DFT results

Task: estimate the SG4 result for Sn5Ge4Si (Imm2, No. 44) (at 6 GPa).
Answer: D(E) averaged from about 0.2 eV below to about 0.2 eV above E_F 0.085 states/eV per atom